Calculated properties

crystal  space group  case  expt.  functional  remark  result
vanadium aluminum carbide MAX phase  #194  -  -  DFT (PBE)  -  electronic DOS in a window of about ±0.2 eV centered on the Fermi energy 0.572 states/eV per atom
B2 ScAl  -  -  -  AM05  -  electronic DOS in a window of about ±0.4 eV centered on the Fermi energy 0.486 states/eV per atom
Zr2PbSiO8  #119  -  -  DFT (PBEsol)  -  E_f -2.58 eV/atom
RbBF4  Cmcm  Zn substituting for B, 1 in 6  -  PBE+D3  doubtful: it includes the strain energy of another functional's geometry  substitutional energy 5.83 eV
wurtzite zinc(II) sulfide  #186  (10-10)-oriented surface, 6.6 Å thin film  ZnS (phase not stated): ionisation energy 7.5 eV  DFT (PBE)  -  valence band maximum below the vacuum level 5.96 eV
alpha-quartz germanium oxide  -  neutral interstitial O (O_i), 27-atom host supercell, O-rich regime  -  r2SCAN+D3(BJ)-ATM  -  formation energy 2.02 eV
Zr6NiTe2  #189  -  -  AM05  -  electronic DOS in a window of about ±0.4 eV centered on the Fermi energy 0.696 states/eV per atom
hexagonal zinc telluride  #186  (10-10)-oriented surface, 11.1 Å thin film  ZnTe (F-43m): surface energy 0.56 J/m² ((110) face, fracture energy, fracture experiments)  SevenNet-0 (machine-learned potential)  -  surface energy γ 0.20 J m⁻²